- HCOOH* → HCO* + OH* on CH2CHCH2/Mo(110) (CH2CHCH2 precoverage = 2.7 nm⁻²), periodic surface cell of 1.12 square nanometres: rev-vdW-DF2 (remark: not checked against measurements) reaction energy (each species adsorbed separately) -1.46 eV
- reaction Al(CH3CH(CH2)CH3)3Cl* + ZrCl3* → Al(CH3CH(CH2)CH3)2Cl* + Zr(CH3CH(CH2)CH3)Cl3* on Al-terminated D023-ZrAl3(110): RPBE//rev-vdW-DF2 (remark: this method puts whole depositions too far uphill) reaction energy (each species adsorbed separately) -0.43 eV
- the reaction CH3NH* → CH3* + NH* on Al-terminated NiAl(100): r2SCAN+rVV10//rev-vdW-DF2 (remark: not checked against measurements) reaction energy (each species adsorbed separately) -0.35 eV
- otherwise clean GaSb(110), reaction CH3* → CH2* + H* (decomposition of an adsorbed fragment; the group's H moves to a surface Ga atom that is two bonds from its site, and its C atom bonds to a surface Sb atom that is bonded to its site) at two bonded surface atoms (Ga-CH3 and Sb-H), 1.58 nm² cell: RPBE//r2SCAN+rVV10 (remark: not checked against measurements) reaction energy 1.36 eV
- F-terminated Si(100)-(2×1), one F per dimer atom, etch step (*O)(*Si)(*SiF)SiF + F(g) → (*O)(*SiF)SiF2 + *Si• (F• breaking the Si-Si back bond; O inserted in one of its back bonds), in-plane supercell area: 1.18 nm2: HSE06-D3(BJ)//r2SCAN+rVV10 (remark: not checked against measurements; its electronic state is in doubt) reaction energy (from the separated reactants to the product) -4.21 eV
- the reaction Al(CH3CH(CH2)CH3)(iPr-amd)* → Al(CH3CH(CH2)CH3)* + iPr-amd* on Al/Cu-terminated η2-CuAl(001) (axes b < c < a), iPr-amd: N,N'-diisopropylacetamidinate: optB88-vdW//rev-vdW-DF2 (remark: this method puts whole depositions too far uphill) reaction energy (each species adsorbed separately) 0.29 eV
- Ru(CH3)Cl3(ads) → RuCl3(ads) + CH3(ads) on mixed-terminated (Al/Ru) RuAl(110): r2SCAN+rVV10//rev-vdW-DF2 (remark: this method puts whole depositions too far uphill; the slab's lower magnetic state isn't used) reaction energy (each species adsorbed separately) 0.41 eV
- CH3F* scission to CH3* + F* on Si-terminated ZrSi2 (021) (axis convention c < a < b): rev-vdW-DF2 (remark: not checked against measurements) reaction energy (each species adsorbed separately) -2.65 eV
- NH2N* → NH2* + N* on Rh(100): optB88-vdW//rev-vdW-DF2 (remark: not checked against measurements) reaction energy (each species adsorbed separately) -1.43 eV
- low-cristobalite SiO2(101) with 4.9 single silanol groups per square nanometre, reaction O-V(NEtMe)3* → O-VH(NEtMe)2* + MeN=CHMe (β-hydride elimination; following O-H* + V(NEtMe)4 → O-V(NEtMe)3* + HNEtMe; the grafted V is bonded to one O of the surface), 1.63 nm² simulation cell: RPBE//r2SCAN+rVV10 (remark: not checked against measurements) reaction energy (to the separated products) 1.23 eV, reaction energy (to the adsorbed products, before desorption) 1.09 eV, desorption energy of the gaseous product 0.14 eV
- H-ended Ge(111), one H bonded to each top-layer Ge atom, reaction Ge-H* + WF6 → Ge-WF5* + HF (ligand exchange on a hydrogen-ended surface), 1.25 nm² simulation cell: HSE06-D3(BJ)//r2SCAN+rVV10 (remark: not checked against measurements) reaction energy (from the separated reactants to the separated products) 0.57 eV, reaction energy (from the separated reactants to the adsorbed products, before desorption) 0.53 eV, desorption energy of the gaseous product 0.04 eV
- reaction H2* + Br* → HBr* + H* on Sc/Si-terminated ScSi(010) (axes c < a < b): RPBE//rev-vdW-DF2 (remark: not checked against measurements) reaction energy (each species adsorbed separately) 2.09 eV
- SiICH3* decomposition to SiCH3* + I* on the Si termination of C49-TiSi2(021) in the a < c < b cell setting: r2SCAN+rVV10//rev-vdW-DF2 (remark: not checked against measurements) reaction energy (each species adsorbed separately) -0.83 eV
- reaction TiCp2* → Ti(Cp)* + (Cp)* on Si/Ti-terminated Ti5Si3(0001): RPBE//rev-vdW-DF2 (remark: this method puts whole depositions too far uphill; the program warned about an electronic state) reaction energy (each species adsorbed separately) -0.88 eV
- Ni(111) + 1.2 Br nm⁻² (terrace), etch step *Ni + *Br → NiBr(g) (the Ni is an adatom, and takes Br from the terrace), in-plane supercell area: 0.83 nm2: rev-vdW-DF2//r2SCAN+rVV10 (remark: not checked against measurements) reaction energy (to the adsorbed products, before desorption) -0.06 eV
- Ru(10-10) + 6.5 Cl nm⁻² (terrace), etch step *RuOCl + *Cl → RuOCl2(g) (the Ru is an adatom, and takes Cl from the terrace), in-plane supercell area: 0.92 nm2: RPBE//r2SCAN+rVV10 (remark: not checked against measurements; its electronic state is in doubt; r2SCAN+rVV10's magnetism here may be an artefact) reaction energy (to the adsorbed products, before desorption) 0.31 eV, reaction energy (to the adsorbed product in its lowest form found) -0.14 eV
- N2(a) → 2 N(a) step on a Mo5Si3(110) slab with Si termination: rev-vdW-DF2 (remark: not checked against measurements) reaction energy (each species adsorbed separately) -1.48 eV
- the reaction Si3H8* → SiH3SiH2SiH2* + H* on Si-terminated HfSi(210) (axes b < c < a): RPBE//rev-vdW-DF2 (remark: not checked against measurements; an adsorbate has partly split) reaction energy (each species adsorbed separately) -0.27 eV
- surface reaction CHC(O)O* + O* ⟶ CC(O)O* + OH* on the Ir(100) slab: RPBE//rev-vdW-DF2 (remark: not checked against measurements) reaction energy (each species adsorbed separately) 0.06 eV
- F-terminated Si0.5Ge0.5(100)-(2×1) surface with one F per dimer atom, etch step (*Ge)GeF3 → *GeF + GeF2(g) (GeF2 leaving; once the site has reacted with 2 F2), in-plane supercell area: 1.22 nm2: rev-vdW-DF2//r2SCAN+rVV10 (remark: not checked against measurements; one random arrangement of the alloy; other bonds change too) reaction energy (to the adsorbed products, before desorption) 0.41 eV
- GeS2 glass, reaction S-S + HBr → S-Br + H-S of one molecule with one S-S bond, one 2.05 Å S–S bond picked for a low transition state, attacked S bonded to 1 S and 1 Ge, leaving S bonded to 1 S and 1 Ge at 101° to the bond: r2SCAN+rVV10 (remark: this method missed its lab check on reaction energies; a learned potential made the glass) reaction energy (from the free gas and the empty glass, negative if favourable) -0.25 eV
- PSG with a 1:8 P:Si atomic ratio (modeled as Si32P4O74), reaction P-O + H2S → P-SH + H-O of one molecule with one P-O bond, one representative site, d(P–O) = 1.58 Å, ∠P–O–P = 132°, attacked P bound to 4 O, leaving O to 2 P: r2SCAN on r2SCAN+rVV10 geometries (remark: the same calculation in r2SCAN+rVV10 missed its lab check on reaction energies; the glass is a bond-switching model) reaction energy (from the free gas and the empty glass, negative if favourable) 1.63 eV
- OH-terminated amorphous InGaZnO4 (6.9 OH/nm²), reaction O-SiH2Cl* + H2O → O-SiH2(OH)* + HCl (co-reactant's ligand exchange; following O-H* + SiH2Cl2 → O-SiH2Cl* + HCl; the grafted Si is bonded to one O of the surface), 1.16 nm² simulation cell: r2SCAN+rVV10 (remark: not checked against measurements; one patch of a glass that a learned potential made; other bonds change too) reaction energy (from the separated reactants to the separated products) 0.00 eV, reaction energy (from the separated reactants to the adsorbed products, before desorption) -0.37 eV, desorption energy of the gaseous product 0.37 eV
- ScF3(100) at its fivefold site, ligand transfer F* + AlCl(CH3)2 → Cl* + AlF(CH3)2, which hands Cl to a top Sc atom (originally bonded to 5 F; already with 2 Cl in place of as many F), 1.62 nm² cell: RPBE//r2SCAN+rVV10 (remark: not checked against measurements; other bonds change too) reaction energy (from the separated reactants to the separated products) -0.09 eV, reaction energy (from the separated reactants to the adsorbed products, before desorption) 0.01 eV, desorption energy of the gaseous product -0.10 eV
- dissociation of adsorbed SiH4 into SiH3* and H* on Si-terminated CoSi2(111) bearing 1.3 ⁱPr-amd per nm², 1.49 nm² cell, iPr-amd: N,N'-diisopropylacetamidinate: r2SCAN+rVV10//rev-vdW-DF2 (remark: not checked against measurements) reaction energy (each species adsorbed separately) -1.20 eV
- hydroxylated wurtzite ZnO(0001), with 5.6 bridging OH per nm², reaction O-ZnCl* + H2O → O-Zn(OH)* + HCl (co-reactant's ligand exchange; following O-H* + ZnCl2 → O-ZnCl* + HCl; the grafted Zn is bonded to one O and one OH of the surface), 1.08 nm² cell: r2SCAN+rVV10 (remark: not checked against measurements; other bonds change too; the polar slab has an unscreened field; the reference surface relaxed to a lower form; the surface rearranged as it relaxed) reaction energy (from the separated reactants to the separated products) 0.94 eV
- the reaction SiH2I2* → SiH2I* + I* on Ni-terminated δ-Ni2Si(100) (axes b < a < c) precovered with 2.9 PF3 per nm², 1.05 nm² cell: optB88-vdW//rev-vdW-DF2 (remark: not checked against measurements; the layer rearranges into a higher form than its reference, and a lower one may exist; a pose with a barely broken bond is lower; an adsorbate has partly split; an adsorbed state may be short-lived; it may split as it lands) reaction energy (each species adsorbed separately) -0.74 eV
- bare (10-10) face of AlN, reaction Si2H6(g) → SiH3* + SiH3* (dissociative adsorption; SiH3 goes to the N atom and SiH3 to the Al atom) at two top atoms that face each other across a trough (bare Al and bare N), computational cell spanning 1.23 nm^2: r2SCAN+rVV10 (remark: not checked against measurements; other bonds change too; the product isn't quite the equation's) reaction energy (from the separated reactants to the product) -2.18 eV
- the reaction cyclo[C(CH2O)CHCHCHCH]* → cyclo[C(CHO)CHCHCHCH]* + H* on Pt(111): rev-vdW-DF2 (remark: not checked against measurements) reaction energy (each species adsorbed separately) -0.48 eV
- step CH3C(CH)CH3* → CH3CCH3* + CH* on the tetragonal polymorph of MoSi2, (110) facet, Mo/Si-terminated: rev-vdW-DF2 (remark: not checked against measurements) reaction energy (each species adsorbed separately) -0.47 eV
- reaction Hf(CH3O)(MeCp)2N* + H* → Hf(MeCp)2N* + CH3OH* on Hf/N-terminated HfN(100): r2SCAN+rVV10//rev-vdW-DF2 (remark: this method puts whole depositions too far uphill; an adsorbate's ring lies on the surface, and has nearly left its metal) reaction energy (each species adsorbed separately) 1.76 eV
- AlH3Cl(ads) → AlH3(ads) + Cl(ads) on Al-terminated Ni2Al3(10-11): RPBE//rev-vdW-DF2 (remark: this method puts whole depositions too far uphill) reaction energy (each species adsorbed separately) -0.10 eV